Calculations on CdSiF6 (#148) with PBEsol (remark: without LO-TO splitting) yield a highest zone-center phonon frequency of 688 cm⁻¹.
With LDA, we obtain for Be2C3 (#58) (+3.6% uniaxial strain parallel to [010]) (remark: without LO-TO splitting) a highest zone-center phonon frequency of 1870 cm⁻¹.
Calculations on SrAgZn2Al (#44) with PBEsol (remark: without LO-TO splitting) yield a highest zone-center phonon frequency of 236 cm⁻¹.
Calculations on D022 TaPd3 (#139) with CHGNet 0.3.0 (machine-learned potential) (remark: without LO-TO splitting) yield a highest zone-center phonon frequency of 142 cm⁻¹.